Pb$_2$RbI$_5$ (I4/mcm), under 6 GPa pressure
functional: PBEsol
volumetric strain: -18.16 %